NaBaP3O9 (P212121) | r2SCAN | E_form -2.63 eV/atom
ErPt3 (Pm-3m) | vdW-DF2 | length of lattice vector a 4.239 angstrom; vs measured: a = 4.05 Å (ordered Cu3Au type)